Computed values

Q: What does r2SCAN+U give for PuCaKF<sub>6</sub> (space group P-31c)?
A: The average QTAIM atomic volume of K is 20.7 Å3, the average QTAIM atomic volume of Ca is 12.1 Å3, the average QTAIM atomic volume of Pu is 20.1 Å3 and the average QTAIM atomic volume of F is 18.9 Å3.

Q: What does r2SCAN+rVV10 give for Ag<sub>2</sub>BaSe<sub>2</sub> (space group C2/c)?
A: The average QTAIM atomic volume of Ag is 23.2 Å3, the average QTAIM atomic volume of Ba is 28.0 Å3 and the average QTAIM atomic volume of Se is 32.8 Å3.